Calculated properties

* Cu2Cd3Sn3O8 (C2), neutral O vacancy (next to 1 Cu and 1 Sn), 32-atom cell: DFT (PBEsol) calculated widest gap near the Fermi level 0.360 eV, calculated gap between filled and empty levels 0.360 eV
* ordered Sn0.5Si0.5C (#156): HSE06 hybrid DFT calculated widest gap near the Fermi level 1.869 eV, calculated gap between filled and empty levels 1.869 eV
* InGaAl4P4As2 (C2), neutral Ga interstitial, 48-atom cell: r2SCAN meta-GGA calculated widest gap near the Fermi level 0.788 eV, calculated gap between filled and empty levels 0.000 eV
* Mg4GeSiO8 (Ima2), neutral Mg vacancy (site 3 of 4), 28-atom cell: DFT (PBE) calculated widest gap near the Fermi level 3.234 eV, calculated gap between filled and empty levels 0.000 eV
* CdBe4S3Se2 (#160): DFT (PBEsol) calculated widest gap near the Fermi level 2.092 eV, calculated gap between filled and empty levels 2.092 eV
* rhombohedral B4C: HSEsol calculated widest gap near the Fermi level 2.520 eV, calculated gap between filled and empty levels 2.520 eV; vs measured: band gap = 2.0 eV (icosahedral)
* La2Y2Lu2O9 (#156), V(O)^{0} defect (next to 3 La, 3 Lu and 6 O), 45-atom simulation cell: DFT (PBE) calculated widest gap near the Fermi level 2.070 eV, calculated gap between filled and empty levels 1.075 eV
* BaMgF2Cl2 (#8), Se(Cl) defect (site 2 of 4), sublattice concentration 1/8: PW91 calculated widest gap near the Fermi level 3.679 eV, calculated gap between filled and empty levels 0.543 eV
* Y2ScInN4 (P2/m): vdW-DF calculated widest gap near the Fermi level 0.862 eV, calculated gap between filled and empty levels 0.862 eV
* CdZnS2 (Cmc21), under -2% of biaxial strain in the (10-10) plane (on the ordered crystal's own axes): HSE06 hybrid DFT calculated widest gap near the Fermi level 2.562 eV, calculated gap between filled and empty levels 2.562 eV
* ordered RuGe0.25Si0.75 (#146), V(Ru)^{0} defect (next to 1 Ge, 6 Ru and 6 Si), 32-atom simulation cell: HSEsol calculated widest gap near the Fermi level 0.526 eV, calculated gap between filled and empty levels 0.000 eV
* ordered Hf0.5Zr0.5O2 (#115), F(O) defect (next to 2 Zr), 12.5% F-doped: HSE06@PBE calculated widest gap near the Fermi level 4.211 eV, calculated gap between filled and empty levels 1.000 eV, largest spin moment on one atom 0.236 μB
* In2AlGaS6 (#146), Li(i)^{0} defect, 30-atom simulation cell: DFT (PBEsol) calculated widest gap near the Fermi level 0.925 eV, calculated gap between filled and empty levels 0.000 eV
* AgBiS2 (#166), V(Bi)^{0} defect, 28-atom simulation cell: DFT (PBE) calculated widest gap near the Fermi level 0.850 eV, calculated gap between filled and empty levels 0.000 eV; vs measured: undoped AgBiS2 (phase not stated): band gap = 0.9 eV (reflectivity)
* Cs2O (#166): r2SCAN meta-GGA calculated widest gap near the Fermi level 0.751 eV, calculated gap between filled and empty levels 0.751 eV; vs measured: band gap = 2.1 eV (n-type, approximate)
* beta-Y2Si2O7 (C2/m), Ge substituting for Si, 1 in 6: PBE0@PBE calculated widest gap near the Fermi level 7.355 eV, calculated gap between filled and empty levels 7.355 eV